Ca2Lu2O5 in C2/m | r²SCAN | crystal density 6.99 g/cm3 | E_hull (compound itself excluded from the hull) 44 meV atom⁻¹ | cohesive energy 6.53 eV/atom
GdTaB3 in P21/m | PBE | crystal density 9.86 g/cm3 | cohesive energy 6.73 eV/atom | DOS(E_F) 0.37 per eV per atom
MnNi4Sb in F-43m | r²SCAN | crystal density 8.92 g/cm3 | cohesive energy 4.11 eV/atom | DOS(E_F) 0.788 per eV per atom
BaSrBiS4 in P2_1 | r²SCAN+rVV10 | crystal density 4.80 g/cm3 | cohesive energy 4.26 eV/atom
CsMnF4 in P4/n | r²SCAN+U | crystal density 4.35 g/cm3 | E_hull (compound itself excluded from the hull) -18 meV atom⁻¹
Tl2TcCl6 in Fm-3m | r²SCAN | crystal density 4.96 g/cm3 | E_hull (compound itself excluded from the hull) -118 meV atom⁻¹ | cohesive energy 3.21 eV/atom
KSrSb in P6_3/mmc | optB86b-vdW | crystal density 4.01 g/cm3 | E_hull (compound itself excluded from the hull) -53 meV atom⁻¹
Na2SnSi in C2/c | r²SCAN | crystal density 2.96 g/cm3 | E_hull (compound itself excluded from the hull) 65 meV atom⁻¹ | cohesive energy 2.64 eV/atom
LuZr3 in Pm-3m | PBE | crystal density 7.68 g/cm3 | E_hull (compound itself excluded from the hull) 79 meV atom⁻¹ | cohesive energy 5.61 eV/atom | DOS(E_F) 1.59 per eV per atom
MnRuBr5 in Cm | r²SCAN | crystal density 4.60 g/cm3 | E_hull (compound itself excluded from the hull) 62 meV atom⁻¹ | cohesive energy 3.03 eV/atom
Sr2MnVO6 in Fm-3m | PBE+U | crystal density 5.24 g/cm3 | DOS(E_F) 0.12 per eV per atom
zinc-blende muriate of potash | PBE | crystal density 1.40 g/cm3 | E_hull (compound itself excluded from the hull) 95 meV atom⁻¹ | cohesive energy 3.05 eV/atom [experiment: KCl (Fm-3m): cohesive energy = 656 kJ/mol (heats of formation); KCl (sylvine, cubic, Fm-3m): density = 1.99 g/cm³]
Cr2VO3(OH)3 in Pmn2_1 | r²SCAN+U+rVV10 | crystal density 4.44 g/cm3 | E_hull (compound itself excluded from the hull) 3 meV atom⁻¹
Ni2O3(ClO4) in P-3 | r²SCAN | crystal density 3.21 g/cm3 | E_hull (compound itself excluded from the hull) 109 meV atom⁻¹ | cohesive energy 3.52 eV/atom
Nb2Co4AlSi in P4/mmm | r²SCAN | crystal density 7.71 g/cm3 | E_hull (compound itself excluded from the hull) 52 meV atom⁻¹ | cohesive energy 5.44 eV/atom | DOS(E_F) 0.21 per eV per atom
antimony(III) oxide fluoride (SbOF) in P4/nmm | PBE | crystal density 6.06 g/cm3 | E_hull (compound itself excluded from the hull) 127 meV atom⁻¹ | cohesive energy 3.98 eV/atom
kesterite-type copper zinc silicon selenide | r²SCAN+rVV10 | crystal density 5.34 g/cm3 | E_hull (compound itself excluded from the hull) -2 meV atom⁻¹ | cohesive energy 3.68 eV/atom [experiment: Cu2ZnSiSe4 (orthorhombic wurtz-stannite, Pmn21): density = 5.25 g/cm³ (calculated from X-ray cell)]
TlCaI3 in Cmcm | vdW-DF-cx | crystal density 5.41 g/cm3 | E_hull (compound itself excluded from the hull) -2 meV atom⁻¹
YMgTa2N4 in Pnnm | r²SCAN | crystal density 9.80 g/cm3 | E_hull (compound itself excluded from the hull) 69 meV atom⁻¹ | cohesive energy 6.59 eV/atom | DOS(E_F) 0.27 per eV per atom
RbCuCl2 in C2/m | r²SCAN+rVV10 | crystal density 3.37 g/cm3 | E_hull (compound itself excluded from the hull) 76 meV atom⁻¹ | cohesive energy 3.30 eV/atom
Mg5Tl in Cm | r²SCAN | crystal density 3.86 g/cm3 | E_hull (compound itself excluded from the hull) 43 meV atom⁻¹ | cohesive energy 1.76 eV/atom | DOS(E_F) 0.38 per eV per atom
TlYSe4 in P4/nbm | r²SCAN | crystal density 6.22 g/cm3 | E_hull (compound itself excluded from the hull) 20 meV atom⁻¹ | cohesive energy 3.78 eV/atom
YCo2B2 in I4/mmm | PBE | crystal density 6.40 g/cm3 | E_hull (compound itself excluded from the hull) -61 meV atom⁻¹ | cohesive energy 5.92 eV/atom | DOS(E_F) 0.32 per eV per atom
YNiB4 in Cmmm | r²SCAN | crystal density 5.49 g/cm3 | cohesive energy 6.16 eV/atom | DOS(E_F) 0.331 per eV per atom
LiCrVF6 in P-31c | r²SCAN+U | crystal density 3.89 g/cm3 | E_hull (compound itself excluded from the hull) 18 meV atom⁻¹
Ba2ThO4 in C2/m | r²SCAN | crystal density 6.72 g/cm3 | E_hull (compound itself excluded from the hull) 65 meV atom⁻¹ | cohesive energy 6.37 eV/atom
Ta3GaC in Pm-3m, no spin | r²SCAN | crystal density 13.41 g/cm3 | cohesive energy 6.94 eV/atom | DOS(E_F) 1.63 per eV per atom
Ca2(BF4)3Cl in C222_1 | r²SCAN | crystal density 2.32 g/cm3 | E_hull (compound itself excluded from the hull) 57 meV atom⁻¹ | cohesive energy 5.26 eV/atom
KTiCl3 in Pnma | r²SCAN | crystal density 2.49 g/cm3 | E_hull (compound itself excluded from the hull) -13 meV atom⁻¹ | cohesive energy 3.88 eV/atom
ScHfCoAs2 in R3m | r²SCAN | crystal density 7.93 g/cm3 | E_hull (compound itself excluded from the hull) 72 meV atom⁻¹ | cohesive energy 5.23 eV/atom | DOS(E_F) 0.03 per eV per atom
TiNbAl in P6_3/mmc | r²SCAN | crystal density 5.56 g/cm3 | E_hull (compound itself excluded from the hull) -21 meV atom⁻¹ | cohesive energy 5.27 eV/atom | DOS(E_F) 0.40 per eV per atom
Sr2TaMoO6 in Fm-3m | r²SCAN+U | crystal density 6.85 g/cm3